Simulation summary

r²SCAN predicts that lanthanum disulfide (C2/m, No. 12) (remark: without LO-TO splitting) has a highest phonon wavenumber at q = 0 (without LO–TO splitting) of 445 cm^-1.
GGA-PBEsol gives GeSn3O8 (Pmmm, No. 47) an E_f of -1.7 eV per atom.
PET-OMAD-S (machine-learned potential) gives Ti3MoRu2 (Cmmm) a lowest optical-branch frequency at the BZ center (negative for an imaginary mode) of 134.5 cm^-1.
r²SCAN gives ZnCd4SeTe4 (Imm2, No. 44) a lowest optical-branch frequency at the BZ center (negative for an imaginary mode) of 29.53 cm^-1.
r2SCAN+rVV10 gives Zr2SSe2Te (P3m1, No. 156) (on the lattice of Ge2SSe2Te) a density of states within about 0.2 eV of the Fermi energy of 0.244 states/eV per atom.
AM05 predicts that CV2 (P-3m1, No. 164) has a density of states within about 0.2 eV of the Fermi energy of 0.550 states/eV per atom.
HLE17 gives MgHg3SeSTe2 (Pm) a CBM effective mass of 0.05 m0.
GGA-PBEsol predicts that BaAg2S2 (I4/mmm, No. 139) has a cell parameter a of 4.029 Å, a length of lattice vector c of 13.28 Å, a D_calc of 6.428 g/cm^3 and a mean distance to the closest neighbouring atom of 2.764 Å.
r²SCAN predicts that Ta2ZrWC2 (P3m1, No. 156) (on the lattice of Ta2NbWC2) (remark: doubtful) has an intrinsic resistivity at 300 K of 36 micro-ohm cm.
GGA-PBEsol gives Pt4Si3Ge (Pm, No. 6) (-3% uniaxial strain along [001], other dimensions held) a density of states within about 0.2 eV of the Fermi energy of 0.226 states/eV per atom, a strain energy of 12.92 meV per atom and a tension-positive uniaxial stress of -9.371 GPa.
AM05 gives BaCa (P4/mmm, No. 123) a density of states within about 0.2 eV of the Fermi energy of 1.701 states/eV per atom and a mean magnitude of the group velocity on the Fermi surface of 2.434 10⁵ m/s.
HSEsol+SOC predicts that TaVPt2Al2 (P-4m2, No. 115) has an average volume per atom of 17 Å^3/atom.
MACE-MPA-0 (machine-learned potential) gives BaGd2O3 (P-3m1, No. 164) (remark: not the ground state) a VRH shear modulus G of 49.49 GPa, a Young's modulus E in the Hill approximation of 124.6 GPa, an elastic constant C11 of 161.1 GPa, an elastic constant C12 of 57.66 GPa, an elastic constant C13 of 49.88 GPa and an elastic constant C33 of 141.7 GPa.
HSE gives AuP2 (P21/c, No. 14) a theoretical band gap of 0.6 eV.
MACE-MPA-0+D3(BJ) (machine-learned potential) predicts that Ag2In2SeSTe2 (P1, No. 1) has a bulk modulus B0 of 45 GPa.
HSE predicts that VInO2 (R-3m, No. 166) (remark: doubtful: the cells may be in different spin or electronic states, so their differences needn't come from the stated change) has an average volume per atom of 13 Å^3/atom.